Computed values

formula & space group & functional & result \\
\hline
orthorhombic SiTe₂ & Ibam, no. 72 & HSE06 & computed least direct gap 0.66 eV; computed band gap with spin-orbit coupling 0.24 eV \\
InAl4As5 & I-4 & r2SCAN+rVV10 & computed least direct gap 2.11 eV \\
monoclinic Zr₂GeN₄ & P2₁/m, no. 11 & r²SCAN & computed least direct gap 1.53 eV \\
beta-Ge₃N₄ & P6₃/m, no. 176 & r²SCAN & computed least direct gap 2.67 eV \\